| Formula | Space group | Case | Method | Remark | Result |
|---|---|---|---|---|---|
| ordered Ba0.5Sr0.5TiO3 | Fm-3m, no. 225 | applied [110]–[001] shear of +4.5% | rigid-ion Morse (force field) | - | strain energy per atom 10.12 meV atom⁻¹; τ_shear 5.782 GPa |
| Zr3HfO8 | Amm2 | -1.5% biaxial strain in the (001) plane | GGA-PBEsol | - | strain energy per atom 9.331 meV atom⁻¹; direction-averaged in-plane stress σ_ip (positive for tension) -8.964 GPa |
| ordered WS0.5Se1.5 | P2/m, no. 10 | (001) in-plane biaxial strain of +2% | GFN1-xTB (tight binding) | - | strain energy per atom 9.258 meV atom⁻¹; direction-averaged in-plane stress σ_ip (positive for tension) 3.907 GPa |
| chalcopyrite BCuS2 | - | +1% (001) biaxial strain, out-of-plane dimension fixed | GGA-PBEsol | - | strain energy per atom 1.860 meV atom⁻¹ |
| hafnium(IV) sulfide (HfS2) | - | nanosheet, uniaxially strained in-plane by +0.75%, normal to a shortest lattice vector | GGA-PBE | - | strain energy per atom 0.526 meV atom⁻¹; in-plane uniaxial stress (+ tensile, − compressive) 0.586 N/m |
| V3Sb2 | R-3m | -2% biaxial strain in the (0001) plane | MACE-MPA-0 (machine-learned potential) | - | strain energy per atom 10.02 meV atom⁻¹; direction-averaged in-plane stress σ_ip (positive for tension) -4.728 GPa |
| La3N3O4Ta2 | I-4m2, no. 119 | [110] axis strained by -2.25%, remaining dimensions unchanged | PET-OMat-S (machine-learned potential) | - | strain energy per atom 5.941 meV atom⁻¹; uniaxial tensile stress (negative in compression) -6.066 GPa |
| AgAuMg2 | Fm-3m, no. 225 | (111) in-plane biaxial strain of -3% | LDA | doubtful | strain energy per atom 20.34 meV atom⁻¹ |
| calcite-type InBO3 | R-3c | -4.5% biaxial strain in the (10-10) plane, other dimensions held | PET-OMAD-S (machine-learned potential) | - | strain energy per atom 53.43 meV atom⁻¹; direction-averaged in-plane stress σ_ip (positive for tension) -20.11 GPa |
| cubic perovskite barium zirconium oxide | - | +0.75% strain applied along the [001] axis | r²SCAN | - | strain energy per atom 0.652 meV atom⁻¹; uniaxial tensile stress (negative in compression) 2.070 GPa |
| Bi3SbTe6 | R3m, no. 160 | (001) in-plane biaxial strain of +1% | PBE+D3(BJ) | - | strain energy per atom 1.231 meV atom⁻¹; direction-averaged in-plane stress σ_ip (positive for tension) 0.615 GPa |
| CoNiPt | Imm2, no. 44 | (001) in-plane biaxial strain of -2% | MACE-MPA-0 (machine-learned potential) | - | strain energy per atom 12.72 meV atom⁻¹; direction-averaged in-plane stress σ_ip (positive for tension) -8.067 GPa |
| ordered Hg0.25Zn0.75S0.75Te0.25 | Cm, no. 8 | -1.5% strain applied along the [001] axis | GGA-PBEsol | - | strain energy per atom 0.877 meV atom⁻¹; uniaxial tensile stress (negative in compression) -0.824 GPa |
| disilicon hexabromide (SiBr3) | C2/m, no. 12 | applied [100]–[010] shear of +2.25% | r²SCAN+D3(BJ) | - | strain energy per atom 0.325 meV atom⁻¹; τ_shear 0.138 GPa |
| LaLuAl2O6 | R32 | +1.2% biaxial strain in the (0001) plane | GGA-PBEsol | doubtful | strain energy per atom 4.100 meV atom⁻¹ |
| ordered Sc0.25Ga0.25Al0.5N | P4mm, no. 99 | -3% strain applied along the [100] axis | GGA-PBE | - | strain energy per atom 11.71 meV atom⁻¹; uniaxial tensile stress (negative in compression) -13.21 GPa |